DFT results

Formula; Symmetry; Functional; Bulk modulus B_0 [GPa]
Ni3PdCu8Si4; No. 71; PET-OMat-S (machine-learned potential); 158